DFT results

BaCdOSe in P6$_3$mc | HSE | calculated largest E$_g$ near the Fermi energy: 2.604 eV | calculated E$_{gap}$ (HOMO-LUMO): 2.604 eV